| formula | space group | case | theory | vacuum work function [eV] |
|---|---|---|---|---|
| CoNiSi(110) | Pnma | 4.4 Å thick | DFT (r2SCAN) | 4.83 |